Calculated properties

r²SCAN gives orthorhombic Ta2NbVN4 in Pmm2 a lattice parameter along the a axis of 2.905 Å, a cell parameter along the b axis of 5.647 Å and a lattice constant c of 5.018 Å.
r²SCAN+SOC predicts that tetragonal Ag2In2Sn(101) in P4/mbm (6.1 Å film) (remark: doubtful) has a DOS within ~0.2 eV of EF of 0.342 states/eV per atom.
r²SCAN+D3(BJ) gives monoclinic Zr2Pt4S6AsSe5 in Cm (far pair) a DOS within ~0.4 eV of EF of 0.196 states/eV per atom.
HSE predicts that orthorhombic SrCaZn2O4 in Pmn21 has a computed band gap of 3.8 eV.